With r2SCAN+rVV10, we obtain for CaIrO3-type aluminum(III) oxide [Cmcm] a magnetization M of 0.00 μB/atom.

Calculations on SrMgPd [Pnma] with r2SCAN yield a modulus of rigidity of 21 GPa and a modulus of elasticity of 54 GPa.

Calculations on arsenenic acid [P2_1/c] with HSE06 yield a formation energy from the elements of -1.11 eV atom⁻¹.

With r2SCAN, we obtain for PdAu [R-3m] a bulk modulus of 170 GPa.